As measured, CuO (C2/c) has an ordered moment of 0.65 μB (for Cu). When monoclinic copper(II) oxide (C2/m) is calculated with HSE06 hybrid DFT, the largest magnitude of the magnetisation integrated over one Cu-centred atomic sphere is 0.72 Bohr magnetons and the largest magnitude of the magnetisation integrated over one O-centred atomic sphere is 0.14 Bohr magnetons.

When orthorhombic V3Na5F14 (Cccm) is calculated with HSE06 hybrid DFT, the largest magnitude of the magnetisation integrated over one V-centred atomic sphere is 1.53 Bohr magnetons.